Simulation summary

Sr2CuO2ClI [I4mm]; GGA-PBEsol (remark: without LO-TO splitting); highest zone-center phonon frequency: 494 cm⁻¹
copper molybdate (110) [Cmcm, No. 63], 14.4 Å thick film; HSE; net magnetic moment: 0.3 μB per atom
ZnBaSi (11-20) [P6_3/mmc, No. 194], 8.6 Å thick film; r²SCAN; electron affinity: 2.8 eV
AlZr3C2 MAX phase, gold at the zirconium position (6-fold site), 1 out of 24; v2-sregTM; density of states within about 0.4 eV of the Fermi level: 0.359 states/eV per atom